{"formula": "BaCuGe", "sg": "No. 194", "xc": "DFT-HSE06", "remark": "doubtful: it includes the strain energy of another functional's geometry", "formation energy per atom [eV/atom]": -0.37}
{"formula": "BaS2", "sg": "Immm", "xc": "DFT-PBEsol", "formation energy per atom [eV/atom]": -1.46}
{"formula": "In2Au3Sb5", "sg": "No. 160", "xc": "PET-MAD-S 1.6 (machine-learned potential)", "formation energy per atom [eV/atom]": 0.05}
{"formula": "FeCuB2", "sg": "Imm2", "xc": "DFT-r2SCAN", "formation energy per atom [eV/atom]": 0.34}
{"formula": "Ti2MoCu", "sg": "No. 225", "xc": "DFT-r2SCAN", "formation energy per atom [eV/atom]": -0.12}
{"formula": "MgMnPt2", "sg": "No. 47", "xc": "SevenNet-0 (machine-learned potential)", "formation energy per atom [eV/atom]": -0.59}
{"formula": "WCuNi2", "sg": "I-4m2", "xc": "RPA@r2SCAN", "formation energy per atom [eV/atom]": 0.17}
{"formula": "Cs2Na2HgAs2", "sg": "No. 166", "xc": "DFT (LDA)", "formation energy per atom [eV/atom]": -0.46}
{"formula": "RbKPdC2", "sg": "No. 156", "xc": "DFT-r2SCAN", "formation energy per atom [eV/atom]": -0.10}
{"formula": "Ba4S3O", "sg": "C2/m", "xc": "r2SCAN+rVV10", "formation energy per atom [eV/atom]": -2.44}
{"formula": "Sc2Pd2PBiO2", "sg": "No. 99", "xc": "mBEEF", "remark": "doubtful: it includes the strain energy of another functional's geometry", "formation energy per atom [eV/atom]": -1.79}
{"formula": "MgRuAl", "sg": "No. 47", "xc": "DFT-HSE06", "formation energy per atom [eV/atom]": -0.37}
{"formula": "Fr2AgBiBr5Cl", "sg": "No. 107", "xc": "DFT-r2SCAN", "formation energy per atom [eV/atom]": -1.43}
{"formula": "V4AgCuC2", "sg": "No. 187", "xc": "SCAN", "remark": "doubtful: it includes the strain energy of another functional's geometry", "formation energy per atom [eV/atom]": -0.27}
{"formula": "AlVO4", "sg": "Fd-3m", "xc": "DFT-r2SCAN", "formation energy per atom [eV/atom]": -2.70}
{"formula": "Li2ScGaTe4", "sg": "No. 82", "xc": "DFT-r2SCAN", "formation energy per atom [eV/atom]": -0.96}
{"formula": "CdZn3S2Se2", "sg": "R3m", "xc": "DFT-HSE06", "formation energy per atom [eV/atom]": -0.85}
{"formula": "SnSb2S2Te2", "sg": "R3m", "xc": "SOGGA", "remark": "doubtful: it includes the strain energy of another functional's geometry", "formation energy per atom [eV/atom]": -0.21}
{"formula": "Pd3Ag2AuO6", "sg": "No. 10", "xc": "DFT-PBEsol", "formation energy per atom [eV/atom]": -0.31}
{"formula": "indium selenoiodide", "sg": "No. 12", "xc": "r2SCAN+D3(BJ)", "formation energy per atom [eV/atom]": -0.78}
{"formula": "Nb6AlBi", "sg": "Pm-3", "xc": "MACE-MPA-0 (machine-learned potential)", "formation energy per atom [eV/atom]": -0.11}
{"formula": "NaSr2CsCl6", "sg": "R3", "xc": "DFT (LDA)", "remark": "doubtful: it includes the strain energy of another functional's geometry", "formation energy per atom [eV/atom]": -2.38}
{"formula": "Ca4Au4As3P", "sg": "Fmm2", "xc": "AM05", "formation energy per atom [eV/atom]": -0.84}
{"formula": "Nb2Ir3Pt3", "sg": "No. 69", "xc": "DFT-HSE06", "formation energy per atom [eV/atom]": -0.71}
{"formula": "Ti2W3N5", "sg": "No. 187", "xc": "DFT-r2SCAN", "formation energy per atom [eV/atom]": -0.96}
{"formula": "Ga3InP3Sb", "sg": "No. 38", "xc": "rSCAN", "remark": "doubtful: it includes the strain energy of another functional's geometry", "formation energy per atom [eV/atom]": -0.38}
{"formula": "CaLa2Zn", "sg": "No. 123", "xc": "DFT-HSE06", "remark": "doubtful: it includes the strain energy of another functional's geometry", "formation energy per atom [eV/atom]": -0.14}
{"formula": "MgZn4SeTe4", "sg": "No. 44", "xc": "MACE-MPA-0 (machine-learned potential)", "formation energy per atom [eV/atom]": -0.60}
{"formula": "Mo3Au2", "sg": "No. 139", "xc": "mBEEF", "formation energy per atom [eV/atom]": 0.14}
{"formula": "Sc2MnAuC", "sg": "No. 123", "xc": "DFT-HSE06", "remark": "not the ground state", "formation energy per atom [eV/atom]": -0.61}
{"formula": "KBiTi2O6", "sg": "No. 99", "xc": "DFT-r2SCAN", "formation energy per atom [eV/atom]": -2.66}
{"formula": "AgZnBiO4", "sg": "No. 82", "xc": "DFT-PBEsol", "formation energy per atom [eV/atom]": -0.72}